DFT results

formula  symmetry  system  theory  calculated band gap [eV]
rubidium potassium manganese fluoride (RbKMnF₆)  F4̄3m, no. 216  -  DFT-HSE06  5.8
Hf2TaMoSi2  Pmc21  (110) surface, 9.7 Å film  rMS-RPBEl  0.0
La₃NPBi(010) slab  P2₁/m, no. 11  8.6 Å film  DFT-HSE06  1.0
ordered IrIn₀.₅Ga₀.₅(110) slab  P4/mmm, no. 123  6.3 Å film  DFT-HSE06  0.0